First-principles data

formula & method & valence offset (film less substrate) [eV] & conduction offset (film less substrate) [eV] \\
\hline
InP(100) on a CaHBr(001) substrate & r²SCAN+rVV10 with HSE06 band edges & 2.44 & -1.33 \\